[DFT (r2SCAN)] Ti3Ni4(11-20) [R-3], terminated by a half layer of Ni over Ti: surface energy = 2.13 J/m²
[DFT (r2SCAN)] baddeleyite (ZrO2), Ge-Ga pair (Ge(Zr)–Ga(Zr)): metastable transition level above valence band (-1/-2) = 3.47 eV, metastable transition level above valence band (-2/-3) = 2.91 eV
[DFT (r2SCAN)] YCu7O12(1 0 0) [Im-3], terminated by YCu3O4 over 2 O and, on the other side, terminated by 2 O over 2 O and 4 Cu: mean surface energy = 1.52 J/m², mean tensile surface stress averaged over directions = 1.5 N/m
[hybrid DFT (HSE06)] α-Al2O3 [R-3c], Ge-Ca pair (Ge(Al)–Ca(Al)): net spin moment (charge +2) = 2 μB, net spin moment (charge +1) = 1 μB, net spin moment (charge 0) = 0 μB, net spin moment (charge -2) = 0 μB
[hybrid DFT (HSE06)] wurtzite GaN, vacancy-P pair (Vac(Ga)–P(N)) (remark: P_N–v_Ga(0) can rearrange into a lower defect; P_N–v_Ga can rearrange into a lower defect): binding energy (positive if they attract) (P_N(0) + v_Ga(0) → P_N–v_Ga(0)) = 2.31 eV
[hybrid DFT (HSE06)] Sr3IrO6(11-20) [R-3], terminated by O (out of SrO2) over 2 Sr, from the bulk band edges: ionization potential = 4.66 eV
[r2SCAN+U] InV2O6(0 1 0) [C2], terminated by V over 2 O and, on the other side, terminated by InO2 over V: mean surface energy = 1.01 J/m², mean tensile surface stress averaged over directions = -1.2 N/m
[hybrid DFT (HSE06)] BiSb3Se6 [P21/m], interstitial H: transition level above valence band (+1/-1) = 0.60 eV, transition level below conduction band (+1/-1) = 0.23 eV